Calculated properties

amorphous ternary oxide containing indium and gallium in a mole ratio of 1 to 5, Ga atom (bonded to 4 O and 1 H; to 4 O without the defect; 2.04 Å from the defect) at an O vacancy holding one H (charge -1; as H on metal; the missing O was bonded to 3 Ga; nearest metals Ga at 2.1 Å, Ga at 2.2 Å, Ga at 2.3 Å, Ga at 3.1 Å and Ga at 3.7 Å)
functional: r2SCAN meta-GGA
remark: not checked against measurements; a learned potential made the glass; metals trap two of the electrons, and in HSE06 such forms are almost never as stable as charge +1; includes a lasting rearrangement of the glass; without the cell's charged background, about 0.2 eV higher per unit of positive charge; with the core hole its sign may differ
Ga 1s binding energy shift in the initial-state approximation, relative to the Ga mean in the pristine film: 0.18 eV
initial-state chemical shift of the Ga 1s XPS binding energy from the same atom's defect-free value: -0.07 eV

InGaZnO4 (amorphous), Ga atom (bonded to 4 O; 3.37 Å from the defect) at interstitial H (charge +1; as a hydroxyl; nearest metals Ga at 2.4 Å, Zn at 2.5 Å, In at 2.7 Å, Ga at 2.8 Å and In at 3.1 Å)
functional: r2SCAN meta-GGA
remark: not checked against measurements; a learned potential made the glass; without the cell's charged background, about 0.2 eV higher per unit of positive charge; with the core hole its sign may differ
Ga 1s binding energy shift in the initial-state approximation, relative to the Ga mean in the pristine film: 0.43 eV
initial-state chemical shift of the Ga 1s XPS binding energy from the same atom's defect-free value: -0.03 eV

amorphous ternary oxide containing gallium and zinc in a mole ratio of 1 to 2, Ga atom (bonded to 4 O; 3.90 Å from the defect) at interstitial H (charge +1; as a hydroxyl; nearest metals Zn at 2.5 Å, Zn at 2.5 Å, Zn at 2.5 Å, Zn at 2.9 Å and Ga at 2.9 Å)
functional: r2SCAN meta-GGA
remark: not checked against measurements; a learned potential made the glass; without the cell's charged background, about 0.2 eV higher per unit of positive charge; with the core hole its sign may differ
Ga 1s binding energy shift in the initial-state approximation, relative to the Ga mean in the pristine film: 0.24 eV
initial-state chemical shift of the Ga 1s XPS binding energy from the same atom's defect-free value: -0.02 eV

amorphous oxide with a metal composition of In:Ga:Zn = 3:2:1, Ga atom (bonded to 5 O; 3.30 Å from the defect) at interstitial H (charge +1; as a hydroxyl; nearest metals In at 2.4 Å, In at 2.6 Å, Ga at 2.6 Å, Ga at 2.6 Å and Zn at 2.7 Å)
functional: r2SCAN meta-GGA
remark: not checked against measurements; a learned potential made the glass; without the cell's charged background, about 0.2 eV higher per unit of positive charge; with the core hole its sign may differ
Ga 1s binding energy shift in the initial-state approximation, relative to the Ga mean in the pristine film: -0.03 eV
initial-state chemical shift of the Ga 1s XPS binding energy from the same atom's defect-free value: 0.07 eV

amorphous In-Ga-Zn oxide (In:Ga:Zn = 2:1:1), Ga atom (neighbours O at 1.82, 1.83, 1.85 and 1.98 Å; nearest metal In at 3.09 Å; 2.33 Å from the defect) at interstitial H (charge +1; as a hydroxyl; nearest metals Ga at 2.3 Å, Zn at 2.5 Å, In at 2.7 Å, Ga at 2.7 Å and Zn at 2.8 Å)
functional: r2SCAN meta-GGA
remark: not checked against measurements; a learned potential made the glass; without the cell's charged background, about 0.2 eV higher per unit of positive charge; with the core hole its sign may differ
Ga 1s binding energy shift in the initial-state approximation, relative to the Ga mean in the pristine film: 0.31 eV
initial-state chemical shift of the Ga 1s XPS binding energy from the same atom's defect-free value: 0.45 eV

amorphous Ga-Zn oxide (Ga:Zn = 5:1), Ga atom (neighbours O at 1.84, 1.86, 1.99, 2.01 and 2.11 Å; nearest metal Ga at 2.83 Å; 3.4 Å from the defect) at interstitial H (charge +1; as a hydroxyl; nearest metals Ga at 2.4 Å, Ga at 2.6 Å, Ga at 2.6 Å, Ga at 2.8 Å and Ga at 3.4 Å)
functional: r2SCAN meta-GGA
remark: not checked against measurements; a learned potential made the glass; includes a lasting rearrangement of the glass; without the cell's charged background, about 0.2 eV higher per unit of positive charge; with the core hole its sign may differ
Ga 1s binding energy shift in the initial-state approximation, relative to the Ga mean in the pristine film: 0.06 eV
initial-state chemical shift of the Ga 1s XPS binding energy from the same atom's defect-free value: 0.30 eV

amorphous Ga2O3, Ga atom (bonded to 5 O; 2.41 Å from the defect) at interstitial H (charge -1; as a hydroxyl; nearest metals Ga at 2.4 Å, Ga at 2.4 Å, Ga at 2.8 Å, Ga at 3.2 Å and Ga at 3.4 Å)
functional: r2SCAN meta-GGA
remark: not checked against measurements; a learned potential made the glass; metals trap two of the electrons, and in HSE06 such forms are almost never as stable as charge +1; includes a lasting rearrangement of the glass; without the cell's charged background, about 0.2 eV higher per unit of positive charge; with the core hole its sign may differ
Ga 1s binding energy shift in the initial-state approximation, relative to the Ga mean in the pristine film: 0.00 eV
initial-state chemical shift of the Ga 1s XPS binding energy from the same atom's defect-free value: -0.03 eV

amorphous In-Ga-Zn oxide (In:Ga:Zn = 1:1:2), Ga atom (bonded to 4 O; 3.88 Å from the defect) at an O vacancy holding two H (charge 0; as two H on metals; the missing O was bonded to 2 In and 2 Zn; nearest metals Zn at 1.8 Å, In at 2.2 Å, In at 2.4 Å, Zn at 3.0 Å and Ga at 3.4 Å)
functional: r2SCAN meta-GGA
remark: not checked against measurements; a learned potential made the glass; with the core hole its sign may differ
Ga 1s binding energy shift in the initial-state approximation, relative to the Ga mean in the pristine film: -0.42 eV
initial-state chemical shift of the Ga 1s XPS binding energy from the same atom's defect-free value: 0.02 eV

amorphous ternary oxide containing indium and gallium in a mole ratio of 1 to 1, Ga atom (bonded to 4 O; 3.50 Å from the defect) at an O vacancy (charge +2; the missing O was bonded to 1 In and 2 Ga; nearest metals Ga at 1.9 Å, In at 2.5 Å, Ga at 2.7 Å, In at 3.4 Å and Ga at 3.5 Å)
functional: r2SCAN meta-GGA
remark: not checked against measurements; a learned potential made the glass; includes a lasting rearrangement of the glass; without the cell's charged background, about 0.2 eV higher per unit of positive charge; with the core hole its sign may differ
Ga 1s binding energy shift in the initial-state approximation, relative to the Ga mean in the pristine film: 0.06 eV
initial-state chemical shift of the Ga 1s XPS binding energy from the same atom's defect-free value: 0.00 eV

amorphous oxide with a metal composition of In:Ga:Zn = 1:4:1, Ga atom (bonded to 5 O; 3.32 Å from the defect) at interstitial H (charge -1; as a hydroxyl; nearest metals Ga at 2.4 Å, Ga at 2.4 Å, Ga at 2.4 Å, Ga at 2.5 Å and Ga at 2.8 Å)
functional: r2SCAN meta-GGA
remark: not checked against measurements; a learned potential made the glass; it may ionize in a larger cell; metals trap two of the electrons, and in HSE06 such forms are almost never as stable as charge +1; without the cell's charged background, about 0.2 eV higher per unit of positive charge; with the core hole its sign may differ
Ga 1s binding energy shift in the initial-state approximation, relative to the Ga mean in the pristine film: -0.06 eV
initial-state chemical shift of the Ga 1s XPS binding energy from the same atom's defect-free value: -0.10 eV

amorphous oxide with a metal composition of In:Ga:Zn = 1:3:2, Ga atom (bonded to 5 O; 3.66 Å from the defect) at an O vacancy holding one H (charge -1; as H on metal; the missing O was bonded to 3 Ga and 1 Zn; nearest metals Ga at 2.0 Å, Ga at 2.2 Å, Ga at 2.4 Å, Zn at 2.4 Å and Ga at 3.0 Å)
functional: r2SCAN meta-GGA
remark: not checked against measurements; a learned potential made the glass; it may ionize in a larger cell; metals trap two of the electrons, and in HSE06 such forms are almost never as stable as charge +1; includes a lasting rearrangement of the glass; without the cell's charged background, about 0.2 eV higher per unit of positive charge; with the core hole its sign may differ
Ga 1s binding energy shift in the initial-state approximation, relative to the Ga mean in the pristine film: -0.17 eV
initial-state chemical shift of the Ga 1s XPS binding energy from the same atom's defect-free value: -0.21 eV

amorphous oxide with a metal composition of In:Ga:Zn = 2:3:1, Ga atom (bonded to 4 O; 3.56 Å from the defect) at an O vacancy (charge +2; the missing O was bonded to 1 In and 2 Ga; nearest metals In at 2.1 Å, Ga at 2.3 Å, Ga at 2.5 Å, Ga at 2.6 Å and Ga at 3.5 Å)
functional: r2SCAN meta-GGA
remark: not checked against measurements; a learned potential made the glass; without the cell's charged background, about 0.2 eV higher per unit of positive charge; with the core hole its sign may differ
Ga 1s binding energy shift in the initial-state approximation, relative to the Ga mean in the pristine film: 0.23 eV
initial-state chemical shift of the Ga 1s XPS binding energy from the same atom's defect-free value: 0.22 eV

amorphous Ga-Zn oxide (Ga:Zn = 1:1), Ga atom (bonded to 4 O; 3.77 Å from the defect) at interstitial H (charge +1; as a hydroxyl; nearest metals Zn at 2.3 Å, Zn at 2.4 Å, Zn at 2.5 Å, Zn at 2.8 Å and Zn at 3.2 Å)
functional: r2SCAN meta-GGA
remark: not checked against measurements; a learned potential made the glass; without the cell's charged background, about 0.2 eV higher per unit of positive charge; with the core hole its sign may differ
Ga 1s binding energy shift in the initial-state approximation, relative to the Ga mean in the pristine film: 0.05 eV
initial-state chemical shift of the Ga 1s XPS binding energy from the same atom's defect-free value: 0.04 eV

amorphous ternary oxide containing indium and gallium in a mole ratio of 3 to 1, Ga atom (bonded to 5 O; 3.84 Å from the defect) at an O vacancy (charge +2; the missing O was bonded to 3 In and 1 Ga; nearest metals Ga at 1.9 Å, In at 2.3 Å, In at 2.5 Å, In at 2.5 Å and In at 3.4 Å)
functional: r2SCAN meta-GGA
remark: not checked against measurements; a learned potential made the glass; includes a lasting rearrangement of the glass; without the cell's charged background, about 0.2 eV higher per unit of positive charge; with the core hole its sign may differ
Ga 1s binding energy shift in the initial-state approximation, relative to the Ga mean in the pristine film: 0.24 eV
initial-state chemical shift of the Ga 1s XPS binding energy from the same atom's defect-free value: 0.25 eV

amorphous In-Ga-Zn oxide (In:Ga:Zn = 4:2:3), Ga atom (bonded to 4 O; 3.58 Å from the defect) at interstitial H (charge -1; as a hydroxyl; nearest metals Zn at 2.3 Å, Zn at 2.3 Å, Zn at 2.5 Å, In at 2.7 Å and In at 3.1 Å)
functional: r2SCAN meta-GGA
remark: not checked against measurements; a learned potential made the glass; it may ionize in a larger cell; metals trap two of the electrons, and in HSE06 such forms are almost never as stable as charge +1; without the cell's charged background, about 0.2 eV higher per unit of positive charge; with the core hole its sign may differ
Ga 1s binding energy shift in the initial-state approximation, relative to the Ga mean in the pristine film: 0.08 eV
initial-state chemical shift of the Ga 1s XPS binding energy from the same atom's defect-free value: -0.18 eV

amorphous oxide with a metal composition of In:Ga:Zn = 1:2:1, Ga atom (bonded to 4 O; to 5 O without the defect; 2.67 Å from the defect) at interstitial H (charge +1; as a hydroxyl; nearest metals Ga at 2.4 Å, Ga at 2.4 Å, Ga at 2.7 Å, Ga at 2.8 Å and Ga at 3.2 Å)
functional: r2SCAN meta-GGA
remark: not checked against measurements; a learned potential made the glass; includes a lasting rearrangement of the glass; without the cell's charged background, about 0.2 eV higher per unit of positive charge; with the core hole its sign may differ
Ga 1s binding energy shift in the initial-state approximation, relative to the Ga mean in the pristine film: 0.18 eV
initial-state chemical shift of the Ga 1s XPS binding energy from the same atom's defect-free value: 0.11 eV

amorphous In-Ga-Zn oxide (In:Ga:Zn = 2:1:2), Ga atom (bonded to 5 O; 2.33 Å from the defect) at interstitial H (charge -1; as a hydroxyl; nearest metals Ga at 2.3 Å, In at 2.4 Å, In at 2.6 Å, Zn at 2.7 Å and In at 2.9 Å)
functional: r2SCAN meta-GGA
remark: not checked against measurements; a learned potential made the glass; metals trap two of the electrons, and in HSE06 such forms are almost never as stable as charge +1; without the cell's charged background, about 0.2 eV higher per unit of positive charge; with the core hole its sign may differ
Ga 1s binding energy shift in the initial-state approximation, relative to the Ga mean in the pristine film: 0.10 eV
initial-state chemical shift of the Ga 1s XPS binding energy from the same atom's defect-free value: 0.25 eV

amorphous oxide with a metal composition of In:Ga:Zn = 1:3:6, Ga atom (bonded to 4 O; 2.62 Å from the defect) at interstitial H (charge +1; as a hydroxyl; nearest metals Ga at 2.4 Å, Zn at 2.4 Å, Ga at 2.6 Å, In at 2.9 Å and Ga at 3.1 Å)
functional: r2SCAN meta-GGA
remark: not checked against measurements; a learned potential made the glass; without the cell's charged background, about 0.2 eV higher per unit of positive charge; with the core hole its sign may differ
Ga 1s binding energy shift in the initial-state approximation, relative to the Ga mean in the pristine film: 0.09 eV
initial-state chemical shift of the Ga 1s XPS binding energy from the same atom's defect-free value: 0.14 eV

amorphous In-Ga-Zn oxide (In:Ga:Zn = 3:1:1), Ga atom (bonded to 4 O; 3.11 Å from the defect) at an O vacancy (charge +2; the missing O was bonded to 2 In and 2 Zn; nearest metals Zn at 2.2 Å, Zn at 2.7 Å, In at 2.9 Å, Ga at 3.1 Å and Ga at 3.1 Å)
functional: r2SCAN meta-GGA
remark: not checked against measurements; a learned potential made the glass; without the cell's charged background, about 0.2 eV higher per unit of positive charge; with the core hole its sign may differ
Ga 1s binding energy shift in the initial-state approximation, relative to the Ga mean in the pristine film: 0.05 eV
initial-state chemical shift of the Ga 1s XPS binding energy from the same atom's defect-free value: 0.04 eV